Simulation summary

## bare Cu(111) surface, surface Cu atom (bonded to 9 Cu, and to O of the adsorbate; level with the adsorbate-free surface's top heavy atom; one of 5 alike) beside reacted H2O2 (split into 2 × OH (on Cu)), surface concentration Γ = 1.14 nm⁻²
r2SCAN on r2SCAN+rVV10 geometries results
remark: other products may be lower
Bader atomic charge q(Cu) in the electronic ground state: 0.20 e
final-state Bader charge of Cu, including the core-hole charge: 0.69 e
spread of initial-state Cu 2p3/2 binding-energy shifts over like sites (maximum minus minimum): 0.23 eV